MACE-MPA-0 (machine-learned potential) gives Cu_Ru⁰ (site 2 of 2) in Ru2IrCuAl4 in P4/mmm (vs. pure elements, 32 atoms/cell) an E_form of 1.28 eV. DFT-r2SCAN gives the (11-20) face of ordered In0.75Ga0.25Te in R-3m (8.6 Å slab) a WF of 4.63 eV. HSE12s+SOC predicts that the (100) face of TiRh2Si in I4/mmm (7.8 Å slab) has a calculated electronic band gap of 0.00 eV. DFT-r2SCAN gives N_O (4-fold site) in CaSc2MoO6 in R3 (1/24 substitution) a lattice parameter along the a axis of 5.403 Å, a cell length c of 14.51 Å and a mean dopant–neighbour distance over the 4 closest atoms of 2.155 Å. DFT-r2SCAN gives Cu_i⁰ in CdSn3Se4 in R-3m (vs. pure elements, 32 atoms/cell) an E_form of 1.18 eV. r2SCAN+SOC predicts that Al_Ge in Sc3CoIn3Ge2 in P31m (1/6 substitution) has a density of states within about 0.4 eV of the Fermi energy of 0.368 states/eV per atom. HSEsol gives MgSc4Ag5 in P4/mmm a calculated electronic band gap of 0.00 eV. r2SCAN+D3(BJ) predicts that MoVTe4 in Cm has a lattice parameter along the a axis of 14.18 Å, a b lattice parameter of 3.492 Å, a cell length c of 6.384 Å, a mass density of 7.400 g/cm^3, a mean NN distance of 2.690 Å and a β (conventional cell) of 111.0 °. PET-OMAD-S (machine-learned potential) predicts that TaNb5W in Cm has a mean atomic volume of 17.3 A^3/atom. BEEF-vdW gives the (110) face of MoMn2Ga in Fm-3m (8.2 Å slab) (remark: doubtful) a density of states within about 0.2 eV of the Fermi energy of 1.043 states/eV per atom, an electron spin polarization in an energy window around E_F of -11.75 % and a maximum spin magnetic moment on a single atom of 3.386 μ_B. DFT-PBEsol gives the (010) face of CaScNi2Al4 in Amm2 (6.0 Å slab) a density of states within about 0.2 eV of the Fermi energy of 0.792 states/eV per atom. rev-vdW-DF2 predicts that GeSb2Te4 in R3m has a calculated largest energy gap near the Fermi level of 0.320 eV and a calculated gap between the highest occupied and lowest unoccupied levels of 0.320 eV. DFT-PBEsol predicts that Y2Cu4GaAl3 in P-4m2 has a density of states within about 0.4 eV of the Fermi energy of 0.479 states/eV per atom. DFT (LDA) predicts that MnCoSe2 in P-4m2 (remark: doubtful: it includes the strain energy of another functional's geometry) has a formation energy from the elements of -0.24 eV/atom. rVV10 predicts that strontium dithionate in R3 has a mean atomic volume of 18.8 A^3/atom. DFT-HSE06 gives Al_Hg in ordered Hg0.25Zn0.75O in Pmn2_1 (1/4 substitution) (remark: doubtful: it includes the strain energy of another functional's geometry) a substitutional energy of -5.96 eV. DFT-PBEsol gives P substituting for Ge in Si4C3Ge in Amm2 (1 in 4) a substitutional energy of -1.50 eV. WC gives Y_Sc⁰ in YScAlInN4 in P2/m (vs. pure elements, 32 atoms/cell) (remark: doubtful: it includes the strain energy of another functional's geometry) an E_form of 0.77 eV. r2SCAN+SOC gives the (10-10) face of Ba2MgF6 in P-3m1 (9.9 Å slab) an electron affinity (EA) of 0.30 eV. DFT-r2SCAN predicts that Mn2AgAuCu2Al2 in P-4m2 (remark: doubtful: it includes the strain energy of another functional's geometry) has an E_mix (ref. MnAuCuAl and MnAgCuAl, both F-43m) of 1.861 meV per atom. BLYP+D3 gives the (010) face of LiLa2O3H in Immm (3.7 Å slab) an electron affinity (EA) of 0.50 eV. r2SCAN+D3(BJ)-ATM gives Ge substituting for Al (next to 1 As and 3 P) in In2AlPAs2 in P3m1 (1 in 8) (remark: doubtful: the moment doesn't fit the electron count, so bands are partly filled on this k-mesh) a net magnetic moment of the simulation cell (spin only) of 0.556 μ_B and a maximum spin magnetic moment on a single atom of 0.098 μ_B. DFT-PBEsol gives a neutral Ba vacancy (next to 3 Ir and 3 Zn) in Ba4IrCuZn2 in P-6m2 (32-atom cell, from the pure elements) (remark: doubtful) an E_form of 2.20 eV. DFT (LDA) gives a neutral Co-on-Pt antisite in CoPtNi2Al4 in I4/mmm (32-atom cell) a density of states within about 0.4 eV of the Fermi energy of 0.581 states/eV per atom, an electron spin polarization in an energy window around E_F of -1.95 %, a net magnetic moment of the simulation cell (spin only) of 0.934 μ_B and a maximum spin magnetic moment on a single atom of 0.176 μ_B. PET-MAD-S 1.6 (machine-learned potential) predicts that MgCdHg2S4 in P-4m2 has a mean atomic volume of 25.1 A^3/atom. r2SCAN+rVV10 predicts that the (110) face of Pt3Ni in Pmmm (4.4 Å slab) (remark: doubtful: it includes the strain energy of another functional's geometry) has a γ_surf of 2.11 J/m^2. DFT-r2SCAN gives Y2Co17 in R-3m a density of states within about 0.4 eV of the Fermi energy of 0.934 states/eV per atom, an electron spin polarization in an energy window around E_F of -68.45 % and a maximum spin magnetic moment on a single atom of 1.952 μ_B. DFT-HSE06 gives Mn substituting for Fe in D019 Fe3Ga in P63/mmc (1 in 18) a maximum spin magnetic moment on a single atom of 3.738 μ_B. HSE12s predicts that the (100) face of Co4PtNi8 in C2/m (11.7 Å slab) has a calculated electronic band gap of 0.00 eV. r2SCAN+D3(BJ) gives W_Zr in Ruddlesden-Popper Ba2ZrO4 in I4/mmm (1/5 substitution) (remark: doubtful: differences from other cells or methods may come from unequal k-meshes, smearings or other settings) a maximum spin magnetic moment on a single atom of 0.923 μ_B. HSE12 gives Ca3Ir4Si4 in I-42m a density of states within about 0.4 eV of the Fermi energy of 0.329 states/eV per atom. DFT-r2SCAN predicts that a vanadium atom occupying a tantalum lattice site (site 4 of 5) in Ta7Mo in Pmmm (1/28 substitution) has a lattice parameter along the a axis of 3.277 Å, a b lattice parameter of 4.636 Å, a cell length c of 9.260 Å, a mean dopant–neighbour distance over the 14 closest atoms of 3.003 Å and a relative variation of the volume per atom of -0.768 %.